cesium copper scandium telluride (CsCu₂Sc₃Te₆) [C2/m, No. 12] by r2SCAN+rVV10 -> hole mass (along b) 0.13 m_e, hole mass (at 3° from [10−1]) 0.40 m_e, hole mass (at 27° from the normal to the ab plane) 1.2 m_e
rubidium iron sulfide (Rb₃FeS₃) [P2₁/c, No. 14] by r2SCAN+rVV10 -> hole mass (at 18° from c) 14 m_e, hole mass (along b) 20 m_e, hole mass (at 18° from the normal to the bc plane) 20 m_e
strontium mercury arsenide (Sr₂HgAs₂) [Cmc2₁, No. 36] by r2SCAN+rVV10 -> hole mass (along a) 0.15 m_e, hole mass (along b) 0.70 m_e, hole mass (along c) 1.2 m_e
Ba7Pt(BO3)6 [R-3] by r2SCAN -> hole mass (in the ab plane) 17 m_e, hole mass (along c) 12 m_e
Rb2PtO2 [I4/mmm] by r2SCAN -> hole mass (in the ab plane) 10 m_e, hole mass (along c) 10 m_e
nickel rhodium niobium oxide (NiRhNbO₆) [P4₂nm, No. 102] by r2SCAN+U -> hole mass (in the ab plane) 6.7 m_e, hole mass (along c) 2.0 m_e
cesium rubidium silver chloride (Cs₄Rb₃AgCl₈) [C2/m, No. 12] by r2SCAN+rVV10 -> hole mass (along b) 5.1 m_e, hole mass (along c) 5.7 m_e
bismuth indium fluoride (BiInF₄) [I4₁/amd, No. 141] by r2SCAN -> hole mass (in the ab plane) 4.3 m_e, hole mass (along c) 2.0 m_e
strontium protactinium scandium antimonide (Sr₂PaScSb₄) [P2/m, No. 10] by r2SCAN+rVV10 -> hole mass (along [101]) 0.45 m_e, hole mass (along b) 0.64 m_e, hole mass (at 2° from [10−1]) 2.2 m_e
Cs₂MnBr₄Cl₂ [I4/mmm, No. 139] by r2SCAN+U+rVV10 -> hole mass (in the ab plane) 0.80 m_e
Y2Cr3O12 [P-1] by r2SCAN -> hole mass (at 18° from the normal to the ac plane) 3.0 m_e, hole mass (at 18° from a) 18 m_e
Li6CoFe(CO3)2(PO4)2 [Pm] by r2SCAN+U -> hole mass (along a) 3.0 m_e